| formula | space group | case | method | remark | result |
|---|---|---|---|---|---|
| CsTlO2 | C2/m | - | DFT-PBEsol | - | bulk modulus 79 GPa |
| Fr9BiSb2 | Immm | - | DFT-HSE06 | - | formation energy -0.30 eV per atom |
| D019 Fe3Ge | - | Pb_Ge center, 25% Pb-doped | DFT-HSE06 | doubtful: the cells may be in different spin or electronic states, so their differences needn't come from the stated change | density of states within about 0.4 eV of the Fermi level 0.358 states/eV per atom; spin polarisation near the Fermi level -33.46 %; net spin moment of the cell 34.98 μB; largest spin moment on one atom 3.106 μB |
| Co4AgSe8 | F-43m | (001) surface, 14.9 Å film | DFT-r2SCAN | - | work function 5.47 eV |
| Sc2ZrZn | P4/mmm | - | SevenNet-l3i5 (machine-learned potential) | - | shear modulus (Hill average) 22.91 GPa; Young's modulus (Hill average) 61.34 GPa; elastic constant C11 94.33 GPa; elastic constant C12 42.43 GPa; elastic constant C13 53.57 GPa; elastic constant C33 83.03 GPa |
| MgCu2SiS4 | Pmn21 | Ta substituting for Cu, 1 in 8 | DFT-PBEsol | - | net spin moment of the cell 2 μB; largest spin moment on one atom 0.676 μB |
| SrHOBr | C2/m | S_O center, 1-in-8 replacement | TASK | - | computed widest gap near the Fermi level 6.352 eV; computed gap between filled and empty levels 6.352 eV |
| filled skutterudite ThPt4Ge12 | - | Zn_Pt center, 1-in-8 replacement | optB88-vdW | doubtful: it includes the strain energy of another functional's geometry | substitution energy 1.74 eV |